formula, space group, system, theory, remark, result
hexagonal B2Zr, P6/mmm, "Au diffusion via vacancies, Zr-site substitutional–vacancy pair, vacancy also on the Zr site", DFT (r2SCAN), -, Bader charge of Au (in the lowest state) -0.25 e; magnetic moment of Au (in the lowest state) 0 μB; relaxation volume (in the lowest state) -0.4 Å³; shortest Au-B distance (in the lowest state) 2.21 Å; shortest Au-Zr distance (in the lowest state) 2.82 Å
interstitially incorporated Au in amorphous SiO2, -, "for q = +1, averaged over cells with only the lowest-energy site of each counted", DFT (r2SCAN), a learned potential made the glass, Bader charge of Au 0.58 e; net spin moment 0.0 μB
interstitially incorporated Au in amorphous Si3N4, -, "for q = +1, averaged over cells with only the lowest-energy site of each counted", DFT (r2SCAN), a learned potential made the glass; the guest binds to a flaw of the glass in some cells, Bader charge of Au 0.29 e; net spin moment 0.0 μB
Au on Pd's site in amorphous Pd80Si20, -, mean over sites, DFT (r2SCAN), a learned potential made the glass, Bader charge of Au -0.36 e; Bader volume of Au 17.9 Å³; magnetic moment of Au 0 μB; distance from Au to its nearest atom 2.53 Å